compound & space group & system & theory & remark & result \\
\hline
GaInAg$_{2}$Ca$_{4}$ (11-20) & R-3m & 13.0 Å film & r²SCAN & - & electron work function 3.20 eV \\
AlCa$_{3}$Na$_{3}$P$_{4}$ & P6$_{3}$mc & Si at the P position (4-fold site), 1 in 16 & PBEsol & - & energy of substitution 2.46 eV \\
AlRuMnNb & F-43m & - & OFR2 & - & average DOS within approximately ±0.4 eV of the Fermi level 0.798 states/eV per atom; spin polarization near the Fermi level -72.46 %; maximum atom-resolved spin moment 1.006 Bohr magnetons \\
Cs2PdTe2 & Pbam & Au substituting for Pd, 1 in 8 & LDA & doubtful: it includes the strain energy of another functional's geometry & energy of substitution 0.80 eV \\
Hf4ZrS10 & C2/m & - & rev-vdW-DF2 & - & mean atomic volume 22.2 Å3/atom \\
SnAuAg (110) & F-43m & 13.6 Å film & rVV10 & doubtful: it includes the strain energy of another functional's geometry & surface energy per unit area 0.83 J/m² \\
Ca3ZnAl3Sn2 & P31m & neutral Zn interstitial, 27-atom cell, from the pure elements & HSE06 & doubtful: it includes the strain energy of another functional's geometry & defect formation enthalpy ΔH$_{f}$ 1.86 eV \\
MnMoVNb$_{5}$ & Amm2 & - & SevenNet-0 (machine-learned potential) & - & bulk modulus B 188 GPa \\
AgCo$_{2}$ (10-10) & P-3m1 & 6.8 Å film & PBEsol+SOC & - & average DOS within approximately ±0.2 eV of the Fermi level 0.989 states/eV per atom; maximum atom-resolved spin moment 1.841 Bohr magnetons; largest absolute orbital contribution to an atom's magnetic moment 0.100 Bohr magnetons \\
AgHg2AlTe4 & I-42m & In substituting for Hg, 25% In & r²SCAN & - & calculated largest E$_{g}$ near the Fermi energy 0.416 eV; calculated electronic gap between occupied and empty levels 0.000 eV \\
GaIn$_{3}$N$_{2}$As$_{2}$ (010) & Cm & 5.7 Å film & EV93 & - & VBM depth below vacuum 4.60 eV \\
La2Pt6Zn & - & (0001) film, about 12 Å thick (on the ordered crystal's own axes), with Ir for the outermost Pt & r²SCAN & - & electron work function 5.42 eV \\